Simulation summary

According to DD-PBE0 on r²SCAN+rVV10 geometries, Ca-doped Sr2TiO4 (Ruddlesden-Popper phase, 2 Sr replaced per 4 formula units) (lowest arrangement found, stress-free, space group Cm) (remark: not checked against measurements; its symmetry isn't settled) has a calculated band gap of 3.79 eV.
At the HSE06 level, the monoclinic P21/c phase of HfO2 with 3.12 cat.% Si and an uncompensated O-vacancy site fraction of 1.56% (stress-free, one quasi-random Hf31SiO63 cell) (remark: not checked against measurements) shows a calculated band gap (counting any defect levels) of 3.16 eV.
According to HSE06 on r²SCAN+rVV10 geometries, a rutile TiO2 supercell (16 formula units) containing 1 oxygen vacancy and 2 B substituting for Ti (lowest arrangement found, stress-free, space group P1) (remark: not checked against measurements) has a calculated band gap of 3.70 eV.
According to DD-PBE0 on r²SCAN+rVV10 geometries, the rutile polymorph of TiO2 ((111) film at -3% biaxial strain, space group Cm) (remark: not checked against measurements) has a calculated band gap of 3.05 eV.